{"compound": "amorphous phase of InGaZnO4 (3 K/ps quench)", "system": "interstitial H (charge 0; as H on metal; nearest metals In at 2.0 Å, Ga at 2.1 Å, Ga at 2.7 Å, Ga at 2.7 Å and In at 2.8 Å)", "method": "r2SCAN", "remark": "not checked against measurements; a learned potential made the glass; the structure isn't a minimum in HSE06; this form is never the stable one in HSE06", "standard deviation of the whole ESR pattern from In, Ga and H hyperfine splittings [mT]": 31.6, "standard deviation of the whole ESR pattern from In, Ga and H hyperfine splittings (without the nucleus that adds most) [mT]": 20.4, "participation ratio of the spin (as a share of a cell of about 170 atoms)": 0.032}